DFT results

α-quartz SiO2(0001) with a surface concentration of geminal silanols of 9.7 × 10¹⁴ cm⁻², ordered monolayer of the aminosilane C15H35NSi (O-H* + R-SiMe2(NMe2) → O-SiMe2R* + HNMe2, R = undecyl), 3.25 × 10¹⁴ molecules/cm², 2 per cell by rev-vdW-DF2 (remark: this kind of calculation missed its lab check; such tilts were far too large) => mean chain tilt from the substrate normal 51.5 deg
wurtzite GaN with 25% Ca and 25% Hf on the cation sublattice, zero stress, one Ga24Ca12Hf12N48 special quasirandom structure (SQS) by r²SCAN+rVV10 => cell volume normalised by the number of cation sites 27.23 Å³, c/a ratio 1.531, average internal cell parameter u, in units of c 0.3943
Cl substitutional at the Se site of freestanding single-layer 1T-SnSe2 by dielectric-dependent range-separated hybrid r²SCAN (remark: a shallow level, mostly set by the cell's size; depends on the cell's size; such values missed their lab check) => (+1/0) thermodynamic transition level above the valence band edge 1.61 eV, (+1/0) thermodynamic transition level below the conduction band edge 0.75 eV, CTL (+1/0) w.r.t. vacuum -5.44 eV
amorphous multicomponent oxide with In, Ga and Zn cations in a mole ratio of 5:1:6, O atom (neighbours Ga at 1.82 Å (which has 3 O), Zn at 1.94 Å (4 O), Zn at 1.96 Å (4 O); 3.13 Å from the defect) at an O vacancy holding one H (charge 0; as H on metal; the missing O was bonded to 3 In and 1 Ga; nearest metals In at 2.2 Å, Ga at 2.5 Å, In at 2.7 Å, In at 2.9 Å and Zn at 3.4 Å) by r²SCAN (remark: a learned potential made the glass; it may ionize in a larger cell; this form is never the stable one in HSE06) => integrated s spin density within the atom's PAW sphere 0.007 electrons, p-orbital spin population in the atom's PAW sphere 0.064 electrons
TiSi (space group Pnma, No. 62), interstitial B diffusion by PBEsol on rescaled r²SCAN geometries (remark: not checked against measurements) => diffusion barrier along [010] without ZPE correction 1.83 eV, activation energy for migration parallel to [010] including r2SCAN zero-point energy 1.81 eV
Si-H cleavage by H2O(l) in Si(SiH3)2F-H (cluster model for Si), microsolvated by 3 additional waters, in pure water, associative channel by ωB97M-V/SMD//B3LYP-D4 (remark: this method missed its lab check) => ΔG‡(25 °C, largest rise from reactants or any earlier minimum) 75.8 kJ/mol, decadic logarithm of the Eyring–Polanyi rate per bond in s⁻¹ at 25 °C in neat water -0.5
N2 adsorbed on Rh(111) with a precoverage of 7.9 NH nm⁻², surface cell area 1.01 nm² by rev-vdW-DF2 (remark: this method missed its lab check on clean surfaces) => adsorption energy, with more negative values meaning stronger binding -0.27 eV, adsorption energy difference from the bare surface (positive if weaker) 0.37 eV
Na atom dissolved interstitially in amorphous SrTiO3, +1 charge state, Fermi level at the middle of the gap, averaged over supercells using the most stable site in each by DD-PBE0 on r²SCAN geometries (remark: not checked against measurements; a learned potential made the glass) => solution energy referenced to the isolated Na atom -2.80 eV
clean Ge(001)-2x1, Si top layer, reaction Si2H6(g) → Si2H5* + H* (dissociative adsorption) at the two atoms of one dimer (bare Si and bare Si), 2.56 nm² surface cell by rev-vdW-DF2//r²SCAN+rVV10 (remark: r2SCAN+rVV10 missed its lab check on barriers) => E_a (relative to the adsorbed state) 0.28 eV, saddle-point energy relative to the separated reactants -0.26 eV, reverse barrier height E_b,rev 1.92 eV, effective energy barrier (largest climb from any state to any later state on the path) 0.28 eV
polar orthorhombic (Pca21) HfO2 with Ti on 6.25% of the cation sites, (111) film at -1% biaxial strain, one quasi-random Hf30Ti2O64 cell, uniform polarization reversal through the tetragonal structure by r²SCAN+rVV10 (remark: the tetragonal structure is distorted) => V_TS per cation 33.02 Å³, calculated electronic band gap (at the transition state) 3.70 eV
CH3CH(CH3)NC(CH3)N adsorbed on Cu(111) by optB88-vdW//rev-vdW-DF2 (remark: the same calculation in rev-vdW-DF2 missed its lab check) => energy of formation from CH4(g), NH3(g) and H2(g) 4.36 eV
diamond-cubic Ge (space group Fd-3m, No. 227), Bi–vacancy pair (E center) (Bi_Ge–Vac_Ge), total magnetic moment 1 μB for q = -2 and 0 μB for q = -3 by HISS => ΔQ (-2/-3) 2.44 amu^½ Å, maximum ionic displacement between the -2 and -3 charge states 0.10 angstrom
bare Si(111), with adatoms and rest atoms (2×2), surface Si atom (bonded to 4 Si; 1.3 Å below the surface's top heavy atom; one of 9 alike) by r²SCAN ΔSCF on r²SCAN+rVV10 geometries (remark: the real surface's full reconstruction is left out) => vacuum-referenced Si 2p3/2 core-level binding energy calibrated against one experimental peak 104.15 eV, Si 2p3/2 core-level shift with respect to the substrate line 0.07 eV, initial-state contribution to the Si 2p3/2 core-level shift relative to the substrate peak 0.27 eV, final-state contribution to the Si 2p3/2 core-level shift relative to the substrate peak -0.20 eV
gas-phase dissociative ionization e⁻ + InBr3(OMe2) → InBr3 + Me2O⁺ + 2 e⁻ by r²SCAN-D4//ωB97X-D3(BJ) (remark: not checked against measurements) => thermodynamic energy threshold E_thr at 0 K 10.40 eV
face-centred cubic iridium with a clean, flat (511) surface, 1×1 surface unit cell by r²SCAN => first-to-second-layer spacing relaxation, Δd_12 (contraction negative) -8.7 %
Ag-for-Al substitution at the (101)[010] symmetric tilt grain boundary in the θ phase CuAl2, solute on the Al site 2.4 Å away from the interface plane, boundary area of 0.92 nm² per solute atom by r²SCAN (remark: not checked against measurements; a lower structure of the clean boundary exists) => segregation energy from substitutional solution in the CuAl2 bulk (negative when the solute is bound) -0.14 eV